{"compound": "In-Ga-O in the amorphous phase (In:Ga at. ratio 3:1)", "system": "In atom (bonded to 6 O; 3.82 Å from the defect) at an O vacancy (charge +2; the missing O was bonded to 1 In and 2 Ga; nearest metals Ga at 2.0 Å, Ga at 2.1 Å, In at 2.2 Å, Ga at 3.2 Å and In at 3.2 Å)", "method": "DFT (r2SCAN)", "remark": "not checked against measurements; a learned potential made the glass; without the cell's charged background, about 0.2 eV higher per unit of positive charge; with the core hole its sign may differ", "ΔEB(In 1s, initial state) with respect to the pristine-film In average [eV]": -0.03, "defect-induced initial-state shift in the In 1s binding energy of the same atom [eV]": 0.00}
{"compound": "amorphous In-Zn oxide (In:Zn = 5:1)", "system": "In atom (bonded to 5 O; to 6 O without the defect; 2.83 Å from the defect) at an O vacancy (charge 0; the missing O was bonded to 4 In; nearest metals In at 1.8 Å, In at 2.0 Å, In at 2.8 Å, In at 2.8 Å and In at 3.7 Å)", "method": "DFT (r2SCAN)", "remark": "not checked against measurements; a learned potential made the glass; the structure isn't a minimum in HSE06; it may ionize in a larger cell; includes a lasting rearrangement of the glass; with the core hole its sign may differ", "ΔEB(In 1s, initial state) with respect to the pristine-film In average [eV]": 0.06, "defect-induced initial-state shift in the In 1s binding energy of the same atom [eV]": 0.14}